Crystal  Symmetry  Theory  Remark  Result
tetragonal AlAgSiO4  I-4, No. 82  DFT-HSE06  -  computed band gap 4.06 eV
hexagonal NpF3 (neptunium trifluoride)  P63/mmc, No. 194  DFT-r2SCAN  -  absolute value of the spin moment μS at the Np site (SOC included) 3.38 μ_B; net spin magnetisation including spin-orbit coupling 3.88 μB per formula unit
orthorhombic NbAgTl2S4  Fddd, No. 70  r²SCAN+rVV10  -  band gap pressure coefficient -104 meV/GPa; computed derivative of the band gap with respect to ln V 2.61 eV; computed rate of change of the minimum vertical gap with the natural logarithm of volume 2.59 eV; bulk modulus 25.1 GPa
rhombohedral In2Zn9Ca  R-3m, No. 166  DFT-r2SCAN  -  electron occupation of the 3d subshell per zinc atom 10; centre of gravity of the occupied Zn 3d states with respect to the Fermi energy -8.02 eV; electron occupation of the 5s subshell per indium atom 1.6; centre of gravity of the occupied In 5s states with respect to the Fermi energy -5.43 eV; electron occupation of the 5p subshell per indium atom 3.0; centre of gravity of the occupied In 5p states with respect to the Fermi energy -3.71 eV
tetragonal Ga2ZnMgSr  I-4m2, No. 119  DFT-r2SCAN  -  reflectivity for light of wavelength 450 nm 54 %; reflectivity for light of wavelength 550 nm 58 %; reflectivity for light of wavelength 633 nm 51 %; reflectivity for light of wavelength 650 nm 48 %
rhombohedral ZnAgF6  R-3, No. 148  DFT-r2SCAN  -  computed Eg (direct) 0.43 eV
hexagonal Ag2MgSr  P63/mmc, No. 194  DFT-r2SCAN  -  T_lum (film thickness 10 nm) 52 %; spectral width of the indefinite-permittivity range 0.00 eV; mean imaginary part of the interband dielectric function from 800 to 2500 nm 26
monoclinic GdCBr  C2/m, No. 12  r²SCAN+rVV10  -  plasma energy ħω_p 2.34 eV; RMS Fermi velocity 4.05 ×10⁵ m/s; resistivity–mean free path product (ρλ) 38.5 ×10⁻¹⁶ Ω m²; lowest Drude plasma frequency 0.27 eV; highest plasma frequency ωp in any direction 2.87 eV; ρλ along the most favorable axis 24.8 ×10⁻¹⁶ Ω m²
monoclinic Sc2GeTe4  C2/m, No. 12  DFT-HSE06  -  computed band gap 0.80 eV
tetragonal Ga2RuNiSr  I-4m2, No. 119  DFT-r2SCAN  -  reflectivity for light of wavelength 450 nm 48 %; reflectivity for light of wavelength 550 nm 52 %; reflectivity for light of wavelength 633 nm 54 %; reflectivity for light of wavelength 650 nm 55 %
monoclinic C8H10Cu2F4N4O2  P21/c, No. 14  r²SCAN+rVV10  -  electron band mass 13.00 mₑ
rhombohedral MgCs4Cl6  R-3c, No. 167  r²SCAN+rVV10  -  electron mass m* in the basal (ab) plane 0.49 mₑ; electron effective mass along c 0.46 mₑ
orthorhombic CrAgF7  Pnma, No. 62  DFT-HSE06  -  computed band gap 2.37 eV
Sr6BiFe(BO3)6  R-3  r²SCAN+U  -  band gap pressure coefficient -22.2 meV/GPa; computed derivative of the band gap with respect to ln V 1.82 eV; computed rate of change of the minimum vertical gap with the natural logarithm of volume 1.78 eV; volume scaling exponent of the magnetic moment 0.01; bulk modulus 81.9 GPa
monoclinic Mo3HfCs2O12  C2/c, No. 15  DFT-r2SCAN  -  energy offset between the first and second valence bands 0.00 eV
triclinic In11Sb3O24  P1, No. 1  DFT-HSE06  -  computed Eg (direct) 2.66 eV; computed band gap in the presence of spin-orbit coupling 2.65 eV; computed minimum direct band gap with spin-orbit coupling 2.66 eV
Ca8Ir2Au  Cm  DFT-r2SCAN  -  dNN(Ca–Ir) 2.86 Å; dNN(Ca–Au) 3.12 Å
PdSi64  R-3m  DFT-r2SCAN  -  K/G 1.45; longitudinal sound velocity 8.76 km s⁻¹; transverse sound velocity 5.26 km s⁻¹; vm 5.82 km s⁻¹; θD 637 K; minimum lattice thermal conductivity 1.5 W/mK
monoclinic Sc2LaRb3Se6  C2/m, No. 12  r²SCAN+rVV10 shifted to the HSE06 gap  -  energy at which direct absorption first reaches 1 per micrometre 3.19 eV; computed onset–gap separation (E_onset − E_gap) 0.64 eV; energy at which direct absorption first reaches 10 per micrometre 3.30 eV; direct absorption coefficient at 589 nm 0.00 per μm; ideal solar cell efficiency for a 0.5 μm thick absorber with direct absorption only 2.5 %
tetragonal Au2SrGe2  P4/nmm, No. 129  DFT-r2SCAN  -  compression modulus 81 GPa
monoclinic FrP2IO8  C2/m, No. 12  DFT-HSE06  -  computed band gap 3.63 eV
cubic MnCrV2  F-43m, No. 216  DFT-r2SCAN  -  saturation magnetic polarisation Js 0.083 T; spin polarization at the Fermi level -34 %
CaY2BiO6  R3  DFT-r2SCAN  -  K/G 2.28; longitudinal sound velocity 5.74 km s⁻¹; transverse sound velocity 3.02 km s⁻¹; vm 3.38 km s⁻¹; θD 409 K; minimum lattice thermal conductivity 1.1 W/mK
tetragonal Y2SiSe  I41/amd, No. 141  DFT-r2SCAN  -  plasma energy ħω_p 1.82 eV; RMS Fermi velocity 4.91 ×10⁵ m/s; resistivity–mean free path product (ρλ) 76.0 ×10⁻¹⁶ Ω m²; lowest Drude plasma frequency 1.79 eV; highest plasma frequency ωp in any direction 1.89 eV; ρλ along the most favorable axis 70.9 ×10⁻¹⁶ Ω m²
monoclinic Ti2FeKO6  C2/c, No. 15  r²SCAN+U  -  average net Bader charge per K atom 0.87 e; average net Bader charge per Fe atom 1.87 e; average net Bader charge per Ti atom 2.33 e; average net Bader charge per O atom -1.23 e
Sr2MgPt4Zn3  P-4m2  DFT-r2SCAN  -  product of resistivity and electron mean free path along the least favourable axis 27.2 ×10⁻¹⁶ Ω m²
tetragonal ordered CaNiGe0.5Si0.5  P4mm, No. 99  DFT-r2SCAN  metallic, and in good metals electrons carry most of the heat  K/G 1.66; longitudinal sound velocity 5.24 km s⁻¹; transverse sound velocity 3.03 km s⁻¹; vm 3.36 km s⁻¹; θD 377 K; minimum lattice thermal conductivity 0.89 W/mK
Pd2In3  P-3m1  DFT-r2SCAN  -  partial DOS of Pd 4d states at EF per eV and Pd atom 0.17; partial DOS of In 5s states at EF per eV and In atom 0.056; partial DOS of In 5p states at EF per eV and In atom 0.25
monoclinic K2CuSe2O6  C2/m, No. 12  DFT-r2SCAN  -  energy above hull (E_hull) 0.0 meV per atom; cohesive energy of the solid 3.78 eV atom⁻¹; theoretical density 3.94 g cm⁻³
CuZn2MnS4  I-42m  DFT-r2SCAN  -  reflectivity for light of wavelength 450 nm 19 %; reflectivity for light of wavelength 550 nm 14 %; reflectivity for light of wavelength 633 nm 11 %; reflectivity for light of wavelength 650 nm 11 %
tetragonal RuMnCaP2  I-4m2, No. 119  DFT-r2SCAN  metallic, and in good metals electrons carry most of the heat  K/G 1.36; longitudinal sound velocity 6.17 km s⁻¹; transverse sound velocity 3.76 km s⁻¹; vm 4.15 km s⁻¹; θD 494 K; minimum lattice thermal conductivity 1.2 W/mK
triclinic C14H11CdClN4S  P-1, No. 2  r²SCAN+rVV10  -  band gap pressure coefficient 92.2 meV/GPa; computed derivative of the band gap with respect to ln V -1.18 eV; computed rate of change of the minimum vertical gap with the natural logarithm of volume -0.84 eV; bulk modulus 12.7 GPa